{"formula": "ZnInGaO4", "sg": "R3m", "case": "Au on In's site", "xc": "HSE06", "remark": "spin-orbit coupling matters here, and is left out; less sure for a partly filled d or f shell; a charge may not be stable; the host's gap may be too narrow", "(2+/+) level relative to the valence band maximum [eV]": 1.27, "(2+/+) level's depth below the conduction band minimum [eV]": 1.77, "(+/0) level relative to the valence band maximum [eV]": 1.48, "(+/0) level's depth below the conduction band minimum [eV]": 1.55}
{"formula": "α-cristobalite SiO2(101) with 4.9 single silanols per nm²", "case": "band of the antisymmetric deformation of CH3 bonded to N (the lower in wavenumber of 2 such; one mode per cell) at the reacting site after the step O-Hf(C5H5)(NMe2)2* → O-HfH(C5H5)(NMe2)* + MeN=CH2 (earlier: HfCp(NMe2)3 binds at O-H and loses NMe2 as HNMe2), 1.6 nm² cell", "xc": "PBEsol", "remark": "not checked against measurements; the product may have lower forms", "IR intensity per cell with the field normal to the surface [km/mol]": 0.4}
{"formula": "Mo2N", "sg": "I41/amd", "case": "Ti migration by the vacancy mechanism, on Mo's site, paired with a vacancy of Mo, rich limits set by the pure elements or spontaneous vacancies, ignoring other compounds", "xc": "optB86b-vdW on r²SCAN geometries", "remark": "the same calculation in r2SCAN missed its lab check; the host's order may not be its lowest; the perfect host can distort, which makes this less sure; may not be converged with the cell's size; a lower path may be missing; diffusion in real samples may be far faster", "diffusion activation energy at the equilibrium vacancy concentration under Mo-rich conditions [eV]": 3.20, "diffusion activation energy at the equilibrium vacancy concentration under N-rich conditions [eV]": 2.95}
{"formula": "two-atom system of uncharged Ga and Hg in free space", "case": "CM-frame energies, classical scattering off the repulsive wall of the lowest electronic state found", "xc": "scalar-relativistic CCSD(T)", "remark": "not checked against measurements", "momentum-transfer cross section at 100 eV [Å²]": 4.82, "momentum-transfer cross section at 300 eV [Å²]": 3.13}
{"formula": "cassiterite (SnO₂)", "case": "gallium-for-tin substitution, charge +1, spin 1, about C2v symmetry, nucleus: O with 2 Sn at 2.19 Å and 1 Ga at 2.21 Å, with the most spin, mean of 2 alike", "xc": "PBEsol on HSE06 geometries", "remark": "not a gapped ground state in this method", "isotropic hyperfine interaction with the oxygen-17 nucleus [MHz]": -10.3, "axial component of the ¹⁷O hyperfine tensor, (A∥ − A_iso)/2 [MHz]": -40.5, "¹⁷O NQCC [MHz]": -5.34, "spin density integrated over the atom's Voronoi cell [electrons]": 0.566}
{"formula": "vitreous Zr₂Al₂O₇", "case": "reaction Al-O + H2O → Al-OH + H-O of one molecule with one Al-O bond, one representative site: d(Al–O) = 1.81 Å, attacked Al neighbors 5 O, leaving O neighbors 1 Al + 2 Zr, ∠Al–O–X = 112°, 133° from this bond", "xc": "transition-state theory on r²SCAN+rVV10", "remark": "not checked against measurements; a learned potential made the glass; other bonds change too; includes the molecule's move from another atom, where it may react more easily; rough, as the saddle's unstable mode wasn't resolved; the attacked bond doesn't fully break; a higher saddle may lie on the way; no tunnelling or back reaction", "lg A at 25 °C (prefactor A in s⁻¹, incl. ZPVE contribution)": 13.4, "lg A at 400 °C (prefactor A in s⁻¹, incl. ZPVE contribution)": 13.2, "lg A at 900 °C (prefactor A in s⁻¹, incl. ZPVE contribution)": 13.1}
{"formula": "fluorinated wurtzite ZnO(0001), with 5.6 bridging F per nm²", "case": "etch step *ZnF2 + *O + HF(g) + H2O(g) → *ZnF2-F + *O-H + H2O(g) (HF splitting its H-F bond over ZnF2 and O, with H2O as the proton's relay), 1.08 nm² cell", "xc": "r²SCAN+rVV10", "remark": "other bonds change too; the polar slab has an unscreened field; the product isn't quite the equation's", "ΔE_ZPE for the reaction, from isolated reactants to isolated products [eV]": 0.11}
{"formula": "amorphous phase of In-Ga-Zn-O with 1:4:1 cation stoichiometry", "case": "O atom (bonded to 1 In and 2 Ga; 3.48 Å from the defect) at interstitial H (charge +1; as a hydroxyl; nearest metals In at 2.5 Å, In at 2.7 Å, Ga at 3.0 Å, In at 3.2 Å and In at 3.3 Å)", "xc": "HSE06 on r²SCAN geometries", "remark": "such values missed their lab check; a learned potential made the glass", "¹⁷O quadrupolar coupling constant C_Q [MHz]": 6.73}
{"formula": "rutile TiO₂ supercell (8 formula units) containing 1 oxygen vacancy and 2 Al substituting for Ti", "case": "(101) layer lattice-matched by strain to MoO₂, lowest in energy of the arrangements tried, space group P1, parent rutile cell axes, single domain under constant strain at 0 K", "xc": "LDA", "remark": "the same calculation in r2SCAN+rVV10 missed its lab check; the cell is polar, so this may be a frozen ferroelectric's response; undoped rutile TiO2 comes out much too soft", "smallest eigenvalue of the static dielectric tensor": 18.8, "median eigenvalue of the static permittivity tensor ε_s": 39.7, "max. principal static k-value": 112}
{"formula": "amorphous In-Ga-Zn oxide (In:Ga:Zn = 2:2:1)", "case": "O atom (bonded to 1 In, 1 Ga and 1 Zn; 1.94 Å from the defect) at interstitial H (charge -1; as a hydroxyl; nearest metals Ga at 2.4 Å, Zn at 2.4 Å, Ga at 2.6 Å, In at 2.8 Å and Zn at 2.9 Å)", "xc": "r²SCAN", "remark": "such values missed their lab check; a learned potential made the glass; it may ionize in a larger cell; metals trap two of the electrons, and in HSE06 such forms are almost never as stable as charge +1", "¹⁷O quadrupolar coupling constant C_Q [MHz]": 4.26, "asymmetry parameter of the nuclear quadrupole interaction": 0.50}
{"formula": "amorphous Al2O3 with 7.2 F per nm²", "case": "surface Al atom (bonded to F and 4 O, and to O of the adsorbate; 1.7 Å below the adsorbate-free surface's top heavy atom) beside intact adsorbed H2O, coverage 0.90 per nm²", "xc": "PBEsol ΔSCF on r²SCAN+rVV10 geometries", "remark": "its lab check passed, but had no case like this; one small patch, and a learned potential made the glass; the surface is metastable, as it has a lower form; its calibration, in a metal, may not carry over; a bond of the surface opens", "Al 2p3/2 core ionization energy (relative to the vacuum level of the surface with no adsorbate, calibrated using one experimental peak) [eV]": 81.61}
{"formula": "gaseous Hf(iPr)3", "case": "name: triisopropylhafnium", "xc": "ωB97M-V//ωB97X-D3(BJ)", "remark": "not checked against measurements", "adiabatic ionization potential with rearrangement of the cation [eV]": 4.86}
{"formula": "β-Si₃N₄", "case": "complex formed by a boron-for-silicon substitution and a hydrogen interstitial defect, overall spin moment 0 μB when the defect charge is 0, 1 μB when it is -1, metastable arrangement when it is -1", "xc": "HISS", "remark": "it has rearranged away from the named sites; one charge is never the lowest (negative U); this method missed its lab check", "(0/-) level relative to the valence band maximum [eV]": 5.79, "(0/-) level's depth below the conduction band minimum [eV]": 0.84}
{"formula": "gaseous Si(nPr)(OMe)⁻", "case": "doublet, anion of: methoxo(propyl)silicon", "xc": "ωB97X-D3(BJ)", "zero-point vibrational energy [eV]": 3.667}
{"formula": "BuSH adsorbed on TiN(111), with a full layer of NH in the places of the next N", "case": "intact molecule, surface coverage 1.08 nm^-2", "xc": "r²SCAN+rVV10", "remark": "an idealized termination", "Bader net charge on the adsorbed molecule or its fragments [e]": -0.01, "ΔΦ [eV]": 0.29}
{"formula": "planar-constrained hexagonal h-AlN with 25% of the cations replaced by Er", "case": "relaxed lattice parameters and positions (zero stress), one Al₃₆Er₁₂N₄₈ SQS, no configurational averaging", "xc": "r²SCAN+rVV10", "remark": "not checked against measurements", "lattice parameter a [Å]": 3.446, "lattice constant c [Å]": 4.444}
{"formula": "cubic CoSi₂", "sg": "Fm-3m", "case": "cubic fluorite phase, [110] tensile loading, zero lateral and shear stresses", "xc": "r²SCAN", "length of the most stretched Co–Si bond at 12.5% tensile strain [Å]": 2.440}
{"formula": "Ru", "sg": "P63/mmc", "case": "(01-12) surface, 15.8 Å slab, relaxed in the 1×1 cell, cut between atomic planes 0.53 Å apart, for the Ru atom 0.95 Å below the outermost atom", "xc": "r²SCAN", "out-of-plane displacement Δz from the bulk site (positive outward) [Å]": -0.05, "in-plane displacement from the bulk position [Å]": 0.04, "partial charge from Bader analysis [e]": -0.02, "minimum Ru-Ru distance [Å]": 2.584}
{"formula": "two-atom system of uncharged Se and Ir in free space", "case": "ΔE = E_pair − ΣE_atom, lowest electronic state identified", "xc": "scalar-relativistic CCSD(T)", "remark": "not checked against measurements; lacks spin-orbit coupling, which matters here", "potential energy of interaction with the atoms 1.1 Å apart [eV]": 129.0, "potential energy of interaction with the atoms 1.2 Å apart [eV]": 79.24, "potential energy of interaction with the atoms 1.3 Å apart [eV]": 47.91, "potential energy of interaction with the atoms 1.4 Å apart [eV]": 28.11, "potential energy of interaction with the atoms 1.5 Å apart [eV]": 15.52, "potential energy of interaction with the atoms 1.6 Å apart [eV]": 7.557}
{"formula": "regular O atom near the interface of amorphous Al2O3 on ZnO(11-20)", "case": "1.3 Å into the amorphous Al2O3 from interface 2, total charge +1, reaction: O-H → H on another O, sought towards the channel's middle", "xc": "HSE06", "remark": "one path at one site in one model; the reactants have a lower arrangement; not checked against measurements", "E_a (forward) [eV]": 0.05, "reaction energy, ΔE [eV]": -0.49}
{"formula": "Si(111) with one H on each top Si atom", "case": "etch step (*Si)3SiH + HBr(g) → (*Si)3SiBr + H2(g) (HBr replacing H), 1.15 nm^2 surface supercell", "xc": "transition-state theory on ωB97M-V//r²SCAN+rVV10 with a CCSD(T) cluster correction", "remark": "r2SCAN+rVV10 missed its lab check on barriers", "common logarithm of the reaction frequency per free site in s⁻¹ at 25 °C, gas supplied at 1 Torr": -20.0, "common logarithm of the reaction frequency per free site in s⁻¹ at 250 °C, gas supplied at 1 Torr": -10.1, "common logarithm of the reaction frequency per free site in s⁻¹ at 600 °C, gas supplied at 1 Torr": -4.7, "log10 of the rate coefficient in s⁻¹ for crossing the activation barrier from the adsorbed state, 25 °C": -12.5}
{"formula": "gaseous SbOBr2", "case": "name: dibromooxoantimony", "xc": "ωB97M-V//ωB97X-D3(BJ)", "remark": "not a one-electron transition, so may not be a spectrum's first strong band", "ΔE for cation relaxation from the neutral equilibrium structure to a rearranged structure [eV]": -1.51}
{"formula": "one Pd atom on a free-standing trigonal-prismatic (1H) WSe₂ monolayer missing two adjacent Se atoms from its upper face", "xc": "HSE06+rVV10 on r²SCAN+rVV10 geometries", "remark": "not checked against measurements", "energy barrier for penetration through the sheet from above, measured from the landing site [eV]": 4.70, "bottom-to-top penetration barrier (E_b) from the as-landed adsorbed state [eV]": 2.37}
{"formula": "transition state of the gas-phase oxidative addition Ru(cymene) + H2O → RuH(cymene)(OH)", "case": "triplet path; cymene: p-cymene", "xc": "ωB97X-D3(BJ)", "interatomic distance R(O-H) of the cleaving bond [Å]": 1.42, "Mayer bond order of the breaking O–H bond": 0.34, "length of the forming Ru–O bond [Å]": 2.09, "Mayer bond order (MBO) of the Ru–O bond being formed": 0.55, "length of the forming Ru–H bond [Å]": 1.64, "Mayer bond order (MBO) of the Ru–H bond being formed": 0.61}
{"formula": "hexagonal AlTi₂C", "sg": "P6₃/mmc", "case": "vacancy-mediated molybdenum diffusion, on the Al sublattice, in a pair with one Al vacancy", "xc": "optB86b-vdW on r²SCAN geometries", "remark": "not checked against measurements", "binding energy of the solute–vacancy pair (positive values mean binding) [eV]": 0.11}
{"formula": "4H-SiC", "sg": "P63mc", "case": "S on Si's site, on the quasi-cubic site of Si, net spin 0 μB at charge 0 and 1 μB at charge -1, in a metastable form at charge 0", "xc": "DD-r²SCAN + one-dimensional multiphonon theory with HSE06 coupling", "remark": "from an extrapolated curve; such values missed their lab check badly, and real capture can be far faster", "direct nonradiative multiphonon electron capture cross section at T = 300 K, initial charge state 0 [cm²]": 2.2e-14}
{"formula": "monoclinic ordered Ga₀.₁₂₅Al₀.₈₇₅N", "sg": "Cm", "case": "yttrium-for-gallium substitution, ordered phase of the alloy", "xc": "DD-RSH-CAM", "most positive stable charge [e]": 1, "lower limit of the stable charge states [e]": 0.00}
{"formula": "wurtzite AlN", "sg": "P63mc", "case": "vacancy of N, charge -2, spin 1/2, about Cs symmetry, nucleus: Al with 3 N at 2.02 to 2.04 Å, with the most spin", "xc": "DD-PBE0 on HSE06 geometries", "remark": "the isotropic part lacks core polarization", "²⁷Al Fermi contact coupling A_iso [MHz]": -5.15, "²⁷Al anisotropic hyperfine constant b (A∥ = a + 2b) [MHz]": -14.9}
{"formula": "one H atom on free-standing monolayer h-BN with a four-atom hole (one N and its three neighbours) whose 6 rim atoms are replaced by O", "xc": "r²SCAN+rVV10", "zero-point correction to the barrier to pass through the sheet from where it lands [eV]": 0.04}
{"formula": "dissociative (e,2e) ionization of gas-phase Ti(NH₂)₃ to NH₂⁺ and neutral Ti(NH₂)₂", "xc": "B2GP-PLYP-D3(BJ)//ωB97X-D3(BJ)", "remark": "not checked against measurements", "minimum energy thermochemically required for the reaction at 0 K [eV]": 15.17}
{"formula": "AlHF2 adsorbed on Al/Ni-terminated NiAl(110)", "xc": "detailed balance with unit sticking on rev-vdW-DF2", "remark": "this method missed its lab check on binding energies", "desorption rate constant at 200 °C, log10(k/s⁻¹)": -2.5, "desorption rate constant at 300 °C, log10(k/s⁻¹)": 0.9, "desorption rate constant at 400 °C, log10(k/s⁻¹)": 3.2}
{"formula": "tetragonal AgPd₅P", "sg": "P4/mmm", "xc": "r²SCAN + spin-orbit coupling + Boltzmann transport", "remark": "the same calculation in r2SCAN missed its lab check", "phonon-limited electrical resistivity along a at 295 K [μΩ-cm]": 9.37, "electron-phonon resistivity at 295 K along [001] [μΩ-cm]": 11.1, "average electrical resistivity over crystal directions at 295 K, phonon scattering only [μΩ-cm]": 9.89}